Simulation summary

Si(111), with one H on each top Si atom, etch step (*Si)3SiBr + HCl(g) → (*Si)2SiBrCl + *SiH (HCl breaking the Si-Si back bond), 1.15 nm² cell | HSE06-D3(BJ)//r²SCAN+rVV10 (remark: not checked against measurements; other bonds change too; the product probably lies well above its usual form) | energy of reaction (infinitely separated reactants to product): 1.29 eV
elementary step Mo(CO)6* + * → Mo(CO)5* + CO* on Si-terminated Mo5Si3(110) | rev-vdW-DF2 (remark: this method puts whole depositions too far uphill; a ligand is bound by another atom than usual) | reaction energy for separately adsorbed reactants and products: -2.32 eV
fluorinated α-Al2O3(1-102) with 8.2 terminal and 8.2 bridging F per nm², etch step *AlF + *O + HF(g) + HF(g) → *AlF-F + *O-H + HF(g), where F is shared with Al (HF splitting its H-F bond over AlF and O, with a second HF as the proton's relay), at a site with one Al that starts bonded to O at 1.83, O at 1.85, O at 1.88, O at 1.94, O at 2.00 and F at 1.93 Å, 1.22 nm² cell | RPBE//r²SCAN+rVV10 (remark: not checked against measurements; other bonds change too; the product isn't quite the equation's; the surface is metastable, as it has a lower form) | energy of the separated products relative to the separated reactants: -1.02 eV | ΔE_rxn from isolated reactants to adsorbed products (before desorption): -1.27 eV | desorption energy of the gas-phase product: 0.25 eV
reaction HfCp2(NH)Cl* → HfCp2(NH)* + Cl* on Hf/N-terminated HfN(100) | rev-vdW-DF2 (remark: this method puts whole depositions too far uphill; an adsorbate's ring lies on the surface, and has nearly left its metal) | reaction energy for separately adsorbed reactants and products: -0.46 eV